| crystal | system | functional | bond length from Bi to the ligand's O [Å] | bond length from Bi to the ligand's OH [Å] | bond length from Bi to hydroxide [Å] |
|---|---|---|---|---|---|
| water-solvated [Bi(HO2)2(H2O2)(OH)] complex | distorted seesaw, singlet, ligand bound by 2 O and 1 OH, protonated at O ×3 and coordinated O; ligand, in any protonation state: peroxide | B3LYP-D4/C-PCM with no outer waters | 2.192 | 2.880 | 2.152 |